Simulation summary

tetragonal Al2NiCo(100) surface (space group P4/mmm), top layer 2 Al, then CoNi by r2SCAN -> work function Φ 3.86 eV
rhombohedral RuLiF6(0001) surface (space group R-3), top layer half a plane of Li, then 3 F by r2SCAN -> outward relaxation of surface Li atoms relative to the slab center -2.21 Å